First-principles data

With r2SCAN+SOC, we obtain for neutral antisite In on the Ru sublattice in Y6RuIn2 (P-62m, No. 189) (54-atom cell, from the pure elements) (remark: doubtful: it includes the strain energy of another functional's geometry) a defect formation enthalpy ΔHf of 0.03 eV.
Calculations on neutral antisite Sn on the Ge sublattice in SnGe4SiN8 (F-43m, No. 216) (28-atom cell, from the pure elements) with MACE-MPA-0 (machine-learned potential) yield a defect formation enthalpy ΔHf of 0.64 eV.
Calculations on neutral antisite Cu on the As sublattice (site 2 of 3) in Sr2Cu6As5 (I4/mmm, No. 139) (26-atom cell, from the pure elements) with DFT-PBEsol yield a defect formation enthalpy ΔHf of 0.71 eV.
With PET-MAD-S 1.6 (machine-learned potential), we obtain for a neutral Ca vacancy (9-fold site) in Ca8Bi5S (I-4) (28-atom cell, from the pure elements) a defect formation enthalpy ΔHf of 3.15 eV.